Simulation summary

TaSeS (P3m1) / r²SCAN+D4 / mass density: 7.58 g/cm3 / N(EF): 0.51 per eV per atom
ThAs (Fm3̄m, cubic) / PBE / mass density: 9.39 g/cm3 / E_coh per atom: 6.02 eV/atom / N(EF): 0.70 per eV per atom
β-LiRhO₂, (100) surface / r²SCAN / valence band maximum below the vacuum level: 4.13 eV
Si, doped with 10^19.5 cm⁻³ B, grown at 1200 °C with 10^−2 bar of hydrogen, annealed at 475 °C / HSE (25% exact exchange in Si, 33% in Ge) defect energies with mass action / log10 of the p-type carrier density in 1/cm³: 19.50 / log10 concentration at the solubility limit (at./cm³): 19.68 / chemical-potential supersaturation: -0.0864 eV
Ni4GeSi (Pmn21), interstitial C / r²SCAN / C binding energy (one added atom): -2.71 eV / relaxation volume Ω_rel of an interstitial carbon atom: 8.0 Å3 / change in total magnetic moment of the cell on adding one C atom: 0.00 μ_B
YAgSi (Pnma, orthorhombic) / PBEsol / magnetization M: 0.00 μ_B/atom
Sn₂P₂S₆ (Pc, monoclinic) / HSE06 / calculated VBM–CBM gap: 2.58 eV
Th3CN2 (P-3m1) / r²SCAN / cell volume per atom: 18.0 Å3/atom
RaPdAs (P2₁3, cubic) / r²SCAN / magnetization M: 0.00 μ_B/atom
CaNiGe (Pnma, orthorhombic) / r²SCAN+rVV10 / mass density: 5.39 g/cm3 / E_coh per atom: 4.28 eV/atom / N(EF): 0.62 per eV per atom
WS₂ grown at 960 °C with anion share 0.85, incorporating 5% MoS₂ and 10^20.46 niobium atoms per cm³ / HSE06 defect energies with mass action (remark: an upper limit) / log10 of the compensating charge density in cm⁻³: 12
Ba₃Cu₂As₂F₂ (R3̄m, rhombohedral) / r²SCAN / mass density: 5.74 g/cm3 / signed distance to the hull of all other phases (positive above): 18 meV atom⁻¹ / E_coh per atom: 4.36 eV/atom